First-principles data

Q: What does HSE06 give for In2Al4As3Sb3 (space group P1)?
A: The calculated widest gap near the Fermi level is 1.035 eV and the calculated gap between filled and empty levels is 1.035 eV.

Task: estimate the r2SCAN+rVV10 result for Mn_Nb (12-fold site) in Nb3B2 (space group P4/mbm) (4.17% Mn-doped).
Answer: density of states within about 0.4 eV of the Fermi level 0.305 states/eV per atom

Task: estimate the r2SCAN result for Ni_Nb in cubic double perovskite strontium aluminum niobate (1 out of 4).
Answer: lattice constant a 7.736 Å, mean distance from the doped site to its 6 nearest neighbours 1.901 Å and change in volume per atom -1.970 %

Task: estimate the r2SCAN+D3(BJ) result for La2AuP2O(110) (space group C2/m) (4.0 Å thick).
Answer: surface energy 1.08 J/m2